Formula	System	Theory	Remark	Lower principal strain of the electrode to fit the film (positive if tensile) [%]	Higher principal strain of the electrode to fit the film (positive if tensile) [%]
a shorted capacitor of polar (Pca21) Hf0.5Zr0.5O2 (001) between TaC(110) electrodes	8 cation planes thick, ordered alloy, rock-salt TaC strained to fit the film, abrupt single-domain model, polarization counted from cubic fluorite	r2SCAN+rVV10	not checked against measurements	-3.8	-2.1